DFT results

Compound & Symmetry & Case & Theory & Remark & Nuclear quadrupole coupling constant of ¹¹B [MHz] \\
\hline
BN & F-43m & C–C defect pair (C_B–C_B), charge -1, spin 1/2, about C1 symmetry, nucleus: B with 4 N at 1.55 to 1.61 Å, 2.65 Å from the atom with the most spin & r²SCAN on HSE06 geometries & this charge is never the stable one; the sign means little, as η is near 1 & 0.49 \\